Calculated properties

When Li3Mn2N6YZr2 in Cm is calculated with HSE06, the calculated minimum direct energy gap is 2.59 eV.
We ran HSE06 on Ag2IO6Tl in R-3 and found that its calculated minimum direct energy gap is 0.30 eV.
When LiLu2N8NaO24 in P1 is calculated with HSEsol, the calculated minimum direct energy gap is 5.36 eV, the mass per unit volume is 2.39 g/cm^3 and the ΔE vs. competing phases is 4 meV atom⁻¹.
We ran HSE06 on YMn3O5 in R-3m and found that its calculated minimum direct energy gap is 1.83 eV.
We ran r2SCAN on NbO3Sc in R-3 and found that its calculated minimum direct energy gap is 0.20 eV.
We ran r2SCAN on AlO4P in P6222 and found that its calculated minimum direct energy gap is 6.24 eV.
When Cr4FeNaS8 in F-43m is calculated with HSE06, the calculated minimum direct energy gap is 2.00 eV, the mass per unit volume is 3.42 g/cm^3 and the ΔE vs. competing phases is 62 meV atom⁻¹.
When Ba2Fe3O7 in Cmc21 is calculated with HSE06, the calculated minimum direct energy gap is 2.58 eV.
We ran HSE06 on LiNO3 in R-3c and found that its calculated minimum direct energy gap is 5.58 eV.
We ran HSE06 on KO2Ti in P41212 and found that its calculated minimum direct energy gap is 1.64 eV.
We ran r2SCAN+U on Cu3FeO9RhSc3 in P3m1 and found that its calculated minimum direct energy gap is 0.48 eV.
When Bi2ZnFe2O7 in P21 is calculated with r2SCAN+rVV10, the calculated minimum direct energy gap is 2.03 eV.
We ran HSE06 on Si3Tc2Zn in C2 and found that its calculated minimum direct energy gap is 1.43 eV.
We ran r2SCAN on AgCaSe2 in P21/c and found that its calculated minimum direct energy gap is 1.50 eV.
When AgInMg2Te4 in I-4 is calculated with HSE06, the calculated minimum direct energy gap is 1.90 eV.
When Ca5Fe6O14 in R-3 is calculated with HSE06, the calculated minimum direct energy gap is 3.44 eV.